Simulation summary

* Pt4SnSi (space group R-3m): r2SCAN volume-normalized absorption cross section of a small nanosphere in water (400–700 nm) 15 μm²/μm³, volume-normalized absorption cross section of a small nanosphere in water (700–1350 nm) 4.4 μm²/μm³
* Ir2CrGa (space group P4/mmm): r2SCAN volume-normalized absorption cross section of a small nanosphere in water (400–700 nm) 8.9 μm²/μm³, volume-normalized absorption cross section of a small nanosphere in water (700–1350 nm) 4.0 μm²/μm³
* YScAu4Al2 intermetallic (space group R-3m, rhombohedral): r2SCAN volume-normalized absorption cross section of a small nanosphere in water (400–700 nm) 22 μm²/μm³, volume-normalized absorption cross section of a small nanosphere in water (700–1350 nm) 5.2 μm²/μm³
* Ir2AgSn4 intermetallic (space group R-3m, rhombohedral): r2SCAN volume-normalized absorption cross section of a small nanosphere in water (400–700 nm) 17 μm²/μm³, volume-normalized absorption cross section of a small nanosphere in water (700–1350 nm) 5.4 μm²/μm³
* Ba3YbRu2O9 (barium ytterbium ruthenium oxide) (space group P6_3/mmc, hexagonal): r2SCAN volume-normalized absorption cross section of a small nanosphere in water (400–700 nm) 7.6 μm²/μm³, volume-normalized absorption cross section of a small nanosphere in water (700–1350 nm) 4.2 μm²/μm³
* Y6ScS8 (yttrium scandium sulfide) (space group Fm-3m, cubic): r2SCAN volume-normalized absorption cross section of a small nanosphere in water (400–700 nm) 36 μm²/μm³, volume-normalized absorption cross section of a small nanosphere in water (700–1350 nm) 16 μm²/μm³
* La2Pd6AlB (lanthanum palladium aluminum boride) (space group R-3m, rhombohedral): r2SCAN volume-normalized absorption cross section of a small nanosphere in water (400–700 nm) 18 μm²/μm³, volume-normalized absorption cross section of a small nanosphere in water (700–1350 nm) 7.1 μm²/μm³
* PdPtBi4 intermetallic (space group P4/mmm, tetragonal): r2SCAN+rVV10 volume-normalized absorption cross section of a small nanosphere in water (400–700 nm) 15 μm²/μm³, volume-normalized absorption cross section of a small nanosphere in water (700–1350 nm) 5.0 μm²/μm³
* Ti3RhAl2C (titanium rhodium aluminum carbide) (space group Fd-3m, cubic): r2SCAN volume-normalized absorption cross section of a small nanosphere in water (400–700 nm) 16 μm²/μm³, volume-normalized absorption cross section of a small nanosphere in water (700–1350 nm) 6.0 μm²/μm³
* Sr4NiZn3 intermetallic (space group Pmm2, orthorhombic): r2SCAN volume-normalized absorption cross section of a small nanosphere in water (400–700 nm) 36 μm²/μm³, volume-normalized absorption cross section of a small nanosphere in water (700–1350 nm) 6.4 μm²/μm³
* MoMnPt2 intermetallic (space group P4/mmm, tetragonal): r2SCAN volume-normalized absorption cross section of a small nanosphere in water (400–700 nm) 8.1 μm²/μm³, volume-normalized absorption cross section of a small nanosphere in water (700–1350 nm) 2.6 μm²/μm³
* Mg8RhPd2 (space group C2/m): r2SCAN volume-normalized absorption cross section of a small nanosphere in water (400–700 nm) 22 μm²/μm³, volume-normalized absorption cross section of a small nanosphere in water (700–1350 nm) 3.1 μm²/μm³
* Co7Ni2 intermetallic (space group P-31m, trigonal): r2SCAN volume-normalized absorption cross section of a small nanosphere in water (400–700 nm) 13 μm²/μm³, volume-normalized absorption cross section of a small nanosphere in water (700–1350 nm) 3.4 μm²/μm³
* CdPo (space group F-43m, cubic): r2SCAN+rVV10 volume-normalized absorption cross section of a small nanosphere in water (400–700 nm) 10 μm²/μm³, volume-normalized absorption cross section of a small nanosphere in water (700–1350 nm) 2.1 μm²/μm³
* Pd8In2Bi intermetallic (space group P4/mmm, tetragonal): r2SCAN volume-normalized absorption cross section of a small nanosphere in water (400–700 nm) 18 μm²/μm³, volume-normalized absorption cross section of a small nanosphere in water (700–1350 nm) 3.3 μm²/μm³
* Mg3Co3Si8 (space group F-43m): r2SCAN volume-normalized absorption cross section of a small nanosphere in water (400–700 nm) 9.2 μm²/μm³, volume-normalized absorption cross section of a small nanosphere in water (700–1350 nm) 3.6 μm²/μm³
* Sc2ZrCu9 intermetallic (space group R-3m, rhombohedral): r2SCAN volume-normalized absorption cross section of a small nanosphere in water (400–700 nm) 22 μm²/μm³, volume-normalized absorption cross section of a small nanosphere in water (700–1350 nm) 4.4 μm²/μm³
* Sc4PS2 (space group Cmcm, orthorhombic): r2SCAN volume-normalized absorption cross section of a small nanosphere in water (400–700 nm) 25 μm²/μm³, volume-normalized absorption cross section of a small nanosphere in water (700–1350 nm) 8.5 μm²/μm³
* HfGa2Al6 intermetallic (space group C2/m, monoclinic): r2SCAN volume-normalized absorption cross section of a small nanosphere in water (400–700 nm) 6.4 μm²/μm³, volume-normalized absorption cross section of a small nanosphere in water (700–1350 nm) 2.4 μm²/μm³
* Ti6SiN4 (space group Cmcm): r2SCAN volume-normalized absorption cross section of a small nanosphere in water (400–700 nm) 20 μm²/μm³, volume-normalized absorption cross section of a small nanosphere in water (700–1350 nm) 4.9 μm²/μm³
* Y2Ru3Pt intermetallic (space group R-3m, rhombohedral): r2SCAN volume-normalized absorption cross section of a small nanosphere in water (400–700 nm) 11 μm²/μm³, volume-normalized absorption cross section of a small nanosphere in water (700–1350 nm) 2.5 μm²/μm³
* TiW2 intermetallic (space group I4/mmm, tetragonal): r2SCAN volume-normalized absorption cross section of a small nanosphere in water (400–700 nm) 11 μm²/μm³, volume-normalized absorption cross section of a small nanosphere in water (700–1350 nm) 4.8 μm²/μm³
* Sr2Ni2Ir intermetallic (space group Immm, orthorhombic): r2SCAN volume-normalized absorption cross section of a small nanosphere in water (400–700 nm) 17 μm²/μm³, volume-normalized absorption cross section of a small nanosphere in water (700–1350 nm) 5.3 μm²/μm³
* SrCuBiAs (strontium copper bismuth arsenide) (space group P4/nmm, tetragonal): r2SCAN+rVV10 volume-normalized absorption cross section of a small nanosphere in water (400–700 nm) 26 μm²/μm³, volume-normalized absorption cross section of a small nanosphere in water (700–1350 nm) 3.7 μm²/μm³